Computed values

[rev-vdW-DF2//r2SCAN+rVV10] amorphous Si3N4 slab bearing 4.3 NH2 and 4.3 NH per square nanometer of surface, etch step (*N)3SiF + HF(g) → (*N)2SiF2 + *NH (HF breaking the Si-N back bond, with a neighbouring group of the surface as the proton's relay), 1.16 nm² slab cell, reaction at the Si with starting bonds of 1.61 Å to F and 1.74, 1.74 and 1.75 Å to N, of which the 1.74 Å one is cleaved (remark: r2SCAN+rVV10 missed its lab check on barriers; a higher saddle may lie on the way; its edge-sharing tetrahedra may be unusually reactive; one patch of a glass that a learned potential made; one site of one small amorphous model; the saddle covers only a later part of the step; the saddle covers only part of the step; the surface is metastable, as it has a lower form): E_a,rev = 2.17 eV
[HSE06-D3(BJ)//r2SCAN+rVV10 with a CCSD(T) cluster correction] a-SiO2 surface with OH coverage of 4.1 nm⁻², etch step (*O)2SiF2 + HF(g) + MeOH(g) → (*O)SiF3 + *OH + CH3OH(g) (HF breaking the Si-O back bond, with MeOH as the proton's relay; once the site has reacted with 1 HF), Si center, neighbors before reaction F (1.57 Å), F (1.58 Å), O (1.60 Å) and O (1.61 Å), scission of the 1.61 Å bond, 1.45 nm² cell (remark: r2SCAN+rVV10 missed its lab check on barriers; a higher saddle may lie on the way; one patch of a glass that a learned potential made; one site of one small amorphous model; the surface is metastable, as it has a lower form): reverse barrier height measured from the adsorbed product state = 0.31 eV
[r2SCAN+rVV10] (111) face of silicon with all top-layer atoms singly terminated by OH, etch step (*Si)3Si(OH) + HCl(g) → (*Si)2SiCl(OH) + *SiH (HCl breaking the Si-Si back bond), simulation cell of 1.15 nm² (remark: this method missed its lab check on barriers; a higher saddle may lie on the way; a lower path may exist; the saddle covers only a later part of the step; the saddle covers only part of the step): E_a,rev = 1.07 eV
[r2SCAN+rVV10] Ge(110), with one H on each top Ge atom, etch step (*Ge)(*GeH)GeI2 + HI(g) → (*Ge)GeI3 + *GeH2 (HI breaking the Ge-Ge chain bond; once the site has reacted with 1 HI), 1.36 nm² cell (remark: this method missed its lab check on barriers; a higher saddle may lie on the way; a lower path may exist; other bonds change too; the saddle covers only a later part of the step; the saddle covers only part of the step): E_a,rev = 2.20 eV
[rev-vdW-DF2//r2SCAN+rVV10] TiO2(110) (rutile, fluorinated, terminal F: 5.2 nm⁻², bridging F: 5.2 nm⁻²), etch step *TiF + *O + HF(g) + H2O(g) → *TiF-F + *O-H + H2O(g) (HF splitting its H-F bond over TiF and O, with H2O as the proton's relay), surface area of 1.15 nm² per cell (remark: not checked against measurements; a higher saddle may lie on the way; sensitive to the slab's thickness; the product is barely a minimum; the saddle covers only a later part of the step; the saddle covers only part of the step; the surface is metastable, as it has a lower form): E_a,rev (from the adsorbed products) = 0.01 eV